Computed values

Compound & Symmetry & Case & Functional & V/N [Å³ per atom] \\
\hline
Ca2 Cu1 O4 Zn1 & P4/mmm, #123 & - & GGA-PBEsol & 14.4 \\
ScCoFeGe2 & I-4m2 & -0.75% biaxial strain in the (001) plane & DFT-LDA & 14.0 \\
ordered Ba$_2$Sn$_{0.5}$Si$_{0.5}$Se$_4$ & Pm, #6 & - & MACE-MPA-0 (machine-learned potential) & 33.1 \\
Hf2 Sn1 & I4/mmm, #139 & - & PET-OMAD-S (machine-learned potential) & 21.3 \\